* tetragonal Ta$_5$VSi$_2$ (P$\bar{4}$m2): PET-OMat-S (machine-learned potential) (remark: doubtful: the cell and its end members may not have kept one structure) mixing energy relative to V$_3$Si and Ta$_3$Si in the Pm$\bar{3}$n structure 30.03 meV per atom